Cd3HgS4 (space group P3m1) (+1% strain applied along the [11-20] axis) was studied in MACE-MPA-0+D3(BJ) (machine-learned potential), where its mean atomic volume equals 25.6 Å^3/atom.

Within GGA-PBE, Hf2Ta (space group P-3m1) (at a pressure of 1 GPa) is found to have an a-axis lattice constant of 3.096 angstrom, a lattice parameter c of 15.17 angstrom, a mass density of 14.19 g cm⁻³, a mean nearest-neighbour (NN) spacing of 3.051 angstrom and a mean bond length between the Ta site and its 3 nearest neighbours of 3.006 angstrom.